First-principles data

Task: estimate the r2SCAN+rVV10//rev-vdW-DF2 result for the reaction Ru(dmbd)(CO)3* → Ru(CH3C(CH2)C(CH2)CH2)(CO)3* + H* on Al-terminated RuAl(100) precovered with 1.9 CH3CH(CH2)CH3 per nm² (1.61 nm² cell, dmbd: 2,3-dimethylbutadiene) (remark: the same calculation in rev-vdW-DF2 missed its lab check on clean surfaces' barriers; DFT didn't follow the whole path).
Answer: activation barrier relative to the adsorbed reactant 1.21 eV

Task: estimate the rev-vdW-DF2 result for NH2N(ads) → NH2(ads) + N(ads) on the Rh(100) surface (remark: this method missed its lab check).
Answer: activation barrier relative to the adsorbed reactant 0.65 eV

Task: estimate the rev-vdW-DF2 result for the surface reaction CH3OH_ads → CH3O_ads + H_ads on Ir(111) with 7.8 × 10¹⁴ cm⁻² of preadsorbed CO (in-plane cell area 1.03 nm²) (remark: this method missed its lab check on clean surfaces' barriers; the layer rearranges into a higher form than its reference, and a lower one may exist).
Answer: activation barrier relative to the adsorbed reactant 0.76 eV, E_a of the reverse step, with the products adsorbed apart as the reference 0.57 eV, apparent activation barrier, referenced to the gas-phase reactant 0.36 eV and transition-state destabilisation relative to the clean surface, both energies referenced to the gas (positive = less stable) 0.36 eV

Q: What does RPBE//rev-vdW-DF2 give for the reaction Al(CH3CH(CH2)CH3)Cl2* → Al(CH3CH(CH2)CH3)Cl* + Cl* on Al-terminated D023-ZrAl3(110)?
A: The activation barrier relative to the adsorbed reactant is 0.07 eV and the apparent activation barrier, referenced to the gas-phase reactant is -0.87 eV.